MgZnO2 (R3m), +1.2% biaxial strain in the (0001) plane
functional: r2SCAN+D3(BJ)-ATM
remark: doubtful
orientationally averaged effective hole mass (harmonic average): 0.802 mₑ

Pb3Zr2O7 (I4/mmm, No. 139), at 3 gigapascals
functional: mBJ
orientationally averaged effective hole mass (harmonic average): 0.626 mₑ

ZrMoO5 (Pm, No. 6)
functional: LDA
orientationally averaged effective hole mass (harmonic average): 1.814 mₑ

CuF2, sheet, +2.4% biaxial strain in its plane
functional: r²SCAN
orientationally averaged effective hole mass (harmonic average): 3.311 mₑ
maximum spin magnetic moment on a single atom: 0.755 μ_B
strain-induced change in total energy: 4.292 meV per atom
average in-plane stress (tensile positive): 1.238 N/m

chalcopyrite MgSiP2 (I-42d, No. 122)
functional: PBE+D3
orientationally averaged effective hole mass (harmonic average): 0.331 mₑ

pyrochlore Ca2Ta2O7, (111) in-plane biaxial strain of +1.5%
functional: PBEsol
orientationally averaged effective hole mass (harmonic average): 1.592 mₑ
strain-induced change in total energy: 5.634 meV per atom
half-trace of the in-plane stress tensor (compression negative): 4.902 GPa

SiGeN2O (P21, No. 4), (100) in-plane biaxial strain of -1%
functional: PBEsol
remark: doubtful
orientationally averaged effective hole mass (harmonic average): 1.796 mₑ

ferroelectric orthorhombic ZrO2, (001) in-plane biaxial strain of -1%
functional: PBEsol
orientationally averaged effective hole mass (harmonic average): 2.012 mₑ
strain-induced change in total energy: 3.436 meV per atom
half-trace of the in-plane stress tensor (compression negative): -4.620 GPa

SnSi5C6 (Cm), -3% biaxial strain in the (001) plane
functional: GFN1-xTB (tight binding)
orientationally averaged effective hole mass (harmonic average): 0.792 mₑ
strain-induced change in total energy: 31.53 meV per atom
half-trace of the in-plane stress tensor (compression negative): -15.24 GPa

Sr2SnTiO6 (Fm-3m, No. 225), at 15 gigapascals
functional: PBE
orientationally averaged effective hole mass (harmonic average): 1.079 mₑ

PAsO4 (Pnma, No. 62), -3% biaxial strain parallel to (100), zero out-of-plane strain
functional: r2SCAN+D3(BJ)
remark: doubtful
orientationally averaged effective hole mass (harmonic average): 2.318 mₑ

Na2Hf3Cl8 (R3m, No. 160), (11-20) in-plane biaxial strain of +3%
functional: r²SCAN
remark: doubtful
orientationally averaged effective hole mass (harmonic average): 2.028 mₑ
strain-induced change in total energy: 7.902 meV per atom

AlB2N3 (Imm2), +1.5% shear strain between [010] and [001]
functional: PBE+D3(BJ)
orientationally averaged effective hole mass (harmonic average): 0.754 mₑ

GeSi3O8 (P3), +1.6% uniaxial strain along [0001]
functional: LDA
orientationally averaged effective hole mass (harmonic average): 1.804 mₑ

LiBiTiSnO6 (R3, No. 146), uniaxial ε_[11-20] = +2.25%, ε⊥ = 0
functional: r²SCAN
remark: doubtful
orientationally averaged effective hole mass (harmonic average): 2.504 mₑ

Y2Ge2O5 (P-3m1, No. 164)
functional: LDA
orientationally averaged effective hole mass (harmonic average): 1.637 mₑ

ScSbSeTe2 (P21/m), -4.5% biaxial strain in the (001) plane
functional: PBE+D3(BJ)
orientationally averaged effective hole mass (harmonic average): 0.372 mₑ
strain-induced change in total energy: 31.27 meV per atom
half-trace of the in-plane stress tensor (compression negative): -4.060 GPa

WSi2O6 (C222)
functional: PBEsol
remark: doubtful
orientationally averaged effective hole mass (harmonic average): 1.206 mₑ

BaSnO2 (P4mm)
functional: PBE
remark: doubtful
orientationally averaged effective hole mass (harmonic average): 0.866 mₑ

LaBiAl2O6 (I-42m, No. 121), +1.5% [100] uniaxial strain
functional: LDA
remark: doubtful
orientationally averaged effective hole mass (harmonic average): 1.690 mₑ

Y3Si6N11 (P4bm, No. 100), (001) in-plane biaxial strain of -1.5%
functional: r²SCAN
orientationally averaged effective hole mass (harmonic average): 1.448 mₑ
strain-induced change in total energy: 7.124 meV per atom
half-trace of the in-plane stress tensor (compression negative): -6.209 GPa

GaAlO3 (P21, No. 4)
functional: GLLB-SC
remark: doubtful
orientationally averaged effective hole mass (harmonic average): 4.690 mₑ

Tl2CdSnTe4 (I-42m, No. 121), +1.5% [110] uniaxial strain
functional: LDA
orientationally averaged effective hole mass (harmonic average): 0.459 mₑ

Ge3SiO8 (P2), -0.5% biaxial strain in the (001) plane
functional: r²SCAN
remark: doubtful
orientationally averaged effective hole mass (harmonic average): 1.030 mₑ